First-principles data

Formula; Space group; System; Functional; Remark; Result; lab value
InP; F-43m; under a constant hydrostatic tension of 2 GPa; PBEsol; -; a 5.942 Å; InP (cubic, F-43m) at ambient pressure: a = 5.87 Å (single crystal)
H-passivated Si(001)-(2×1); -; "reaction Si3H8(g) + H* → Si2H5* + SiH4(g) (exchange with a surface group; the molecule's Si atom gives one of its own H atoms to the leaving group, and takes the surface's) at a surface Si atom, 2.36 nm² simulation cell"; transition-state theory on r2SCAN+rVV10; not checked against measurements; "base-10 logarithm of the per-site rate (s⁻¹, per free site) of barrier crossing from the gas at 1 Torr and 400 °C -8.8; base-10 logarithm of the per-site rate (s⁻¹, per free site) of barrier crossing from the gas at 1 Torr and 600 °C -6.5; base-10 logarithm of the per-site rate (s⁻¹, per free site) of barrier crossing from the gas at 1 Torr and 800 °C -5.0; base-10 logarithm of the per-site rate (s⁻¹, per free site) of barrier crossing from the gas at 1 Torr and 1000 °C -3.9; log₁₀ of the first-order rate constant for reaction from the adsorbed state, in s⁻¹, at 400 °C 0.2; log₁₀ of the first-order rate constant for reaction from the adsorbed state, in s⁻¹, at 600 °C 3.1"; -
an isolated pair of neutral Cu and Bi atoms; -; lowest electronic state found; scalar-relativistic r2SCAN; -; "HOMO energy at 1.4 Å -5.22 eV; HOMO energy at 1.5 Å -5.46 eV; HOMO energy at 1.6 Å -5.50 eV; HOMO energy at 1.8 Å -5.25 eV; HOMO energy at 2 Å -5.11 eV; HOMO energy at 2.2 Å -5.05 eV"; -
aqueous-phase scission of the Si-O linkage by HF with H3O⁺ in the Si(CH3)3-OH cluster representing a low-κ organosilicate dielectric; -; with 3 extra waters treated explicitly, 1 mol L⁻¹ preassembled etchant, direct pathway involving no adduct; r2SCAN-D4/SMD//B3LYP-D4; this method missed its lab check; "reactant-complex free energy at 25 °C, referenced to the free reactants 20.3 kJ/mol; free-energy barrier from the separated reactants at 25 °C for forming Si–F and breaking Si–O with 3 H transfers 59.2 kJ/mol; Gibbs free energy of the product complex relative to the separated reactants at 25 °C -7.1 kJ/mol"; -
gas-phase SiCl(CH3)3 + AlH3 ligand-exchange product complex before dissociation into SiH(CH3)3 and AlH2Cl; -; S = 0; ωB97M-V//ωB97X-D3(BJ); not checked against measurements; enthalpy relative to the separated reactants at 298 K -90.1 kJ/mol; -
H-transfer step from adsorbed MoHOCl2 to the Mo(110) surface, MoHOCl2* → MoOCl2* + H*; -; -; harmonic transition-state theory on rev-vdW-DF2; "this method missed its lab check on barriers; a pose with a barely broken bond is lower; only an estimate, as no saddle converged"; "log10 of the forward rate constant in s⁻¹ at 200 °C 12.7; log10 of the forward rate constant in s⁻¹ at 300 °C 12.8; log10 of the forward rate constant in s⁻¹ at 400 °C 12.9"; -
α-Al2O3; R-3c; Si on Al's site, charge -1, no free-carrier scattering, averaged over directions; HSE06 (partly with r2SCAN force constants) + T-matrix and Boltzmann transport; "the same calculation in r2SCAN missed its lab check on dopants that give free carriers; the defect's scattering is probably a little low"; "phonon thermal conductivity at 300 K and a defect density of 1 × 10¹⁷ cm⁻³ 37.3 W/(m·K); phononic thermal conductivity at 300 K with 1 × 10¹⁸ defects per cubic centimeter 37.1 W/(m·K); lattice thermal conductivity κ_l (300 K, 1e19 defects/cm³) 35.5 W/(m·K); phononic thermal conductivity at 300 K with 1 × 10²⁰ defects per cubic centimeter 27.1 W/(m·K); phononic thermal conductivity at 300 K with 1 × 10²¹ defects per cubic centimetre 13.2 W/(m·K)"; -
a-In–Ga–Zn–O with cation ratio In:Ga:Zn = 5:1:3; -; O atom (bonded to 1 In, 2 Ga and 1 Zn at 1.90 to 2.27 Å), quenched structure 2, no defects; HSE06 on r2SCAN geometries; "such values missed their lab check; a learned potential made the glass"; ¹⁷O C_Q 3.15 MHz; -
native oxide of tungsten, modeled as amorphous WO3 with 4.1 OH per nm²; -; reaction O-H* + Hf(NO3)4 → O-Hf(NO3)3* + HNO3, 1.46 nm² supercell, gas pressure 10 Pa; transition-state theory on r2SCAN+rVV10; "this method missed its lab check on sticking probabilities; a higher saddle may lie on the way; an upper limit; no saddle was found; one patch of a glass that a learned potential made; the path is probably at a poor site"; "base-10 logarithm of the per-site net rate in s⁻¹ at 150 °C, assuming no competing reactions 4.1; base-10 logarithm of the per-site net rate in s⁻¹ at 250 °C, assuming no competing reactions 4.0; base-10 logarithm of the per-site net rate in s⁻¹ at 350 °C, assuming no competing reactions 4.0; base-10 logarithm of the per-site net rate in s⁻¹ at 450 °C, assuming no competing reactions 4.0"; -
Ga0.75Sc0.25N in the NaCl (B1) structure containing 12.5% gadolinium on the metal sites; -; σ = 0, single SQS configuration, Ga30Sc12Gd6N48; r2SCAN; the same calculation in r2SCAN+rVV10 missed its lab check; energy relative to the wurtzite phase 415.6 meV per formula unit; -
gas-phase ion-pair process e⁻ + GaF2(OH) → GaF2⁺ + OH⁻ + e⁻; -; -; CCSD(T)//ωB97X-D3(BJ); not checked against measurements; thermochemical onset at 0 K 11.81 eV; -
one Zn atom on free-standing monolayer 1H-WSe2 with two Se vacancies, one in each face and as close as they can be; -; -; HSE06+rVV10 on r2SCAN+rVV10 geometries; the same calculation in r2SCAN+rVV10 missed its lab check; "binding energy at the most stable site, relative to the free atom (positive = bound) 0.36 eV; E_TS (through-sheet penetration, free atom = 0) 1.52 eV; most favourable site energy, adatom on the perfect sheet taken as zero -0.15 eV; energy at the top of the pass-through path measured from the adatom state on the pristine monolayer 1.73 eV"; -
OH-terminated amorphous InGaZnO4 (6.9 OH nm⁻²); -; "reaction O-[C3H9Si]* + HfCl4 → O-HfCl3* + [C3H9Si]Cl at a full inhibitor layer of (dimethylamino)trimethylsilane (bound by SiMe3(NMe2) + H* → SiC3H9* + C2H7N; 3.4 per nm²), less one molecule per cell,, 1.16 nm² periodic slab model"; optB88-vdW//r2SCAN+rVV10; "not checked against measurements; includes a rearrangement of the surface; one patch of a glass that a learned potential made; the slab has a lower form"; reaction energy to the fully separated products, referenced to the separated reactants -0.50 eV; -
wurtzite Al0.75Sc0.25N with 4.17% Gd on the cation sublattice; -; σ = 0, single SQS configuration, Al34Sc12Gd2N48; r2SCAN+rVV10; -; "mass density 3.672 g cm⁻³; effective polar optical phonon frequency in the plane normal to c 607 cm⁻¹; effective polar phonon frequency along c 498 cm⁻¹"; -
the gas-phase oxidative addition Rh(hfac)(CO)2 + SiH4 → RhH(SiH3)(hfac)(CO)2; -; hfac: hexafluoroacetylacetonate; r2SCAN-D4//ωB97X-D3(BJ); the same calculation in ωB97M-V missed its lab check on transition metals' reaction enthalpies; reaction enthalpy ΔH_r (298 K) -6.7 kJ/mol; -
PH(SH)⁺ formation from gas-phase PH2(SH) (e⁻ + PH2(SH) → PH(SH)⁺ + H + 2e⁻); -; -; B2GP-PLYP-D3(BJ)//ωB97X-D3(BJ); not checked against measurements; thermochemical onset at 0 K 11.20 eV; -
a-In–Ga–Zn–O with cation ratio In:Ga:Zn = 1:1:4; -; "Zn atom (bonded to 4 O; 3.40 Å from the defect) at an O vacancy (charge +2; the missing O was bonded to 1 In and 3 Zn; nearest metals Zn at 2.4 Å, Zn at 2.4 Å, Zn at 2.4 Å, In at 2.6 Å and Zn at 3.1 Å)"; HSE06 on r2SCAN geometries; "such values missed their lab check; a learned potential made the glass; includes a lasting rearrangement of the glass"; C_Q(⁶⁷Zn) 20.1 MHz; -
tetragonal (P42/nmc) Hf0.5Zr0.5O2 doped with 6.25 at.% Ti (cation basis); -; Hf15Zr15Ti2O64 SQS supercell, one configuration, matched to the polar phase's (111) plane at +3% biaxial strain, own lowest-energy orientation; r2SCAN; "not checked against measurements; the tetragonal cell is distorted, and is tetragonal only on average"; mean optical dielectric constant 4.86; -
gaseous BBr; -; name: boron monobromide; B2GP-PLYP-D3(BJ)//ωB97X-D3(BJ); -; "vertical IP 9.71 eV; adiabatic ionization energy 9.48 eV"; -
α-cristobalite SiO2(101) with 4.9 single silanols per nm²; -; "reaction O-GaEt2* + NH3 → O-GaEt(NH2)* + C2H6 (co-reactant's ligand exchange; following O-H* + GaEt3 → O-GaEt2* + C2H6; the grafted Ga is bonded to one O and one OH of the surface), 1.63 nm² cell"; transition-state theory on ωB97M-V//r2SCAN+rVV10; r2SCAN+rVV10 missed its lab check on barriers; "base-10 logarithm of the per-site rate (s⁻¹, per free site) of barrier crossing from the gas at 1 Torr and 200 °C -2.6; base-10 logarithm of the per-site rate (s⁻¹, per free site) of barrier crossing from the gas at 1 Torr and 300 °C -1.9; base-10 logarithm of the per-site rate (s⁻¹, per free site) of barrier crossing from the gas at 1 Torr and 400 °C -1.3; log₁₀ of the first-order rate constant for reaction from the adsorbed state, in s⁻¹, at 100 °C -5.1; log₁₀ of the first-order rate constant for reaction from the adsorbed state, in s⁻¹, at 200 °C -1.5; log₁₀ of the first-order rate constant for reaction from the adsorbed state, in s⁻¹, at 300 °C 0.8"; -
the aqueous half-reaction [Au(OH)2(H2O)2]⁺ + 2 e⁻ ⇌ [Au(OH)2]⁻ + 2 H2O; -; -; LC-ωPBE-D3(BJ)/SMD//B3LYP-D4 with no outer waters and a literature proton hydration energy; "the same calculation in ωB97M-V/SMD missed its lab check; the method's mean absolute error on like measurements is 0.44 V"; E°_red (vs. SHE) 1.07 V; -
(2×2) phase of fcc-site O on Ir(111) at 1/4 ML coverage; -; C atom (bonded to O and Mo, and to O of the surface) of intact adsorbed Mo(CO)6, adsorbate coverage of 0.98 per nm²; RPBE ΔSCF on r2SCAN+rVV10 geometries; "not checked against measurements; partly dissociated, with a bond stretched by over 18%; at best metastable, as a reacted form is lower; a bond of the surface opens"; C 1s core-level shift (work function of the adsorbate-free surface added) with respect to C bound to O and Mo in gaseous molybdenum hexacarbonyl -0.94 eV; -
the gas-phase ion-pair formation e⁻ + Fe(CO)3(OH2) → Fe(CO)2(OH2)⁻ (as loosely held pieces) + CO⁺ + e⁻; -; -; r2SCAN-D4//ωB97X-D3(BJ); "not checked against measurements; a ground state's spin is unsure"; thermochemical onset at 0 K 15.25 eV; -
gas-phase dissociative electron attachment e⁻ + MoMeF5 → MoMeF4 + F⁻; -; -; ωB97M-V//ωB97X-D3(BJ); not checked against measurements; thermochemical onset at 0 K -0.23 eV; -